{"compound": "triclinic Sn₁₅SiH₆₄", "space_group": "P1", "system": "(1 0 0)-oriented surface", "method": "r²SCAN+rVV10", "specific surface energy [J/m2]": 0.10}
{"compound": "antifluorite Be₂C", "method": "r²SCAN+rVV10", "formation energy per atom [eV/atom]": -0.30, "expt.": "formation enthalpy = -27.06 kcal/mol (298 K)"}
{"compound": "monoclinic Sr₈Hf₇ZrN₁₆", "space_group": "C2/m", "method": "r²SCANh", "total magnetic moment per atom [μB/atom]": 0.00}
{"compound": "orthorhombic GdMnAl₄", "space_group": "Pmma", "method": "r²SCAN, from the Fermi surface", "mean plasma frequency [eV]": 2.70}
{"compound": "tetragonal Ca₄Zr₃TiV₈O₃₂", "space_group": "I-42m", "system": "NM calculation", "method": "DFT-r2SCAN", "average volume per atom [Å³/atom]": 12.4}
{"compound": "cubic Mg", "space_group": "P4₁32", "system": "(1 1 0)-oriented surface", "method": "r²SCAN+rVV10", "specific surface energy [J/m2]": 0.80, "expt.": "Mg (P63/mmc): mean surface energy = 0.79 J/m²"}
{"compound": "Y16TaMo15O48", "space_group": "P-1", "method": "r²SCAN+U", "total magnetic moment per atom [μB/atom]": 0.01}
{"compound": "monoclinic Al₄GeO₈", "space_group": "C2/m", "system": "(2 0 -1)-oriented surface", "method": "DFT-r2SCAN", "ionization energy [eV]": 8.43}
{"compound": "tetragonal Zr₂AgCd", "space_group": "P4mm", "method": "DFT-r2SCAN", "equilibrium crystal shape (ECS) elongation": 1, "degree of flatness of the equilibrium particle shape": 1.4, "percentage of total facet area from the dominant form in the equilibrium morphology [%]": 32, "Wulff-averaged surface energy [J/m2]": 1.395, "energy of formation of a 5 nm nanocrystal [eV/atom]": 0.113, "sphericity of the equilibrium crystal shape": 0.93}
{"compound": "tetragonal ScTi₇Al₂₄", "space_group": "P4/mmm", "system": "(0 0 1)-oriented surface", "method": "DFT-r2SCAN", "specific surface energy [J/m2]": 1.80}
{"compound": "Fe2Al3Si", "space_group": "P4mm", "system": "(001) surface", "method": "DFT-r2SCAN", "specific surface energy [J/m2]": 1.69}
{"compound": "melilite-type Sr₂ZnSi₂O₇", "method": "DFT-r2SCAN", "crystal density [g/cm^3]": 4.10, "E_hull (compound itself excluded from the hull) [meV atom⁻¹]": -22, "cohesive energy of the solid [eV/atom]": 5.88}
{"compound": "AgMg2GaS4", "space_group": "I-42m", "method": "r²SCAN+rVV10", "average volume per atom [Å³/atom]": 21.8}
{"compound": "trigonal MgZnSeS", "space_group": "P3m1", "method": "DFT-HSE06", "average volume per atom [Å³/atom]": 23.0}
{"compound": "SrNb2O6", "space_group": "P21/c", "method": "DFT-r2SCAN", "O vacancy formation energy E_vac at the surface [eV]": 5.68}
{"compound": "triclinic CuIn₁₂V₃O₂₈", "space_group": "P1", "method": "DFT-r2SCAN", "average volume per atom [Å³/atom]": 11.8}
{"compound": "hexagonal Nb₃MoSe₈", "space_group": "P6₃/mmc", "method": "r²SCAN+rVV10", "interlayer sliding barrier [meV/Å²]": 2.46, "energy barrier for interlayer sliding at the more resistant gap if two exist [meV/Å²]": 2.46}
{"compound": "trigonal PrCrTeO₆", "space_group": "P-31c", "method": "DFT-HSE06", "remark": "4f levels left out", "calculated Eg [eV]": 4.41}
{"compound": "In2S5", "space_group": "P21/c", "method": "DFT-r2SCAN", "r2SCAN electronic dielectric constant": 4.91}
{"compound": "monoclinic SrCaGa₄O₈", "space_group": "P2₁/c", "method": "DFT-HSE06", "average volume per atom [Å³/atom]": 13.9}
{"compound": "monoclinic Ag₁₂Zn₁₁AuIn₁₂Se₃₆", "space_group": "Cm", "method": "r²SCAN+rVV10", "G-modulus [GPa]": 17, "elastic modulus [GPa]": 45}
{"compound": "triclinic La₂B₄O₉", "space_group": "P-1", "method": "derived from HSE06, and from the study of self-trapping (r²SCAN, with the carrier's self-interaction removed), with any spin-orbit correction", "calculated energy gap, corrected for any spin-orbit coupling, minus the depth of the self-trapped hole (STH) state measured from the VBM [eV]": 4.72}
{"compound": "rhombohedral Fe₂Be₃B", "space_group": "R-3m", "method": "DFT-r2SCAN", "calculated Eg [eV]": 0.00}
{"compound": "tetragonal SrIr₄Ge₆", "space_group": "I-42m", "method": "RPBE", "OH adsorption energy (RPBE) [eV]": -0.56, "OOH adsorption energy (RPBE) [eV]": 2.73, "difference in adsorption energies ΔΔE_ads(OH − OOH) at the RPBE level [eV]": -3.289}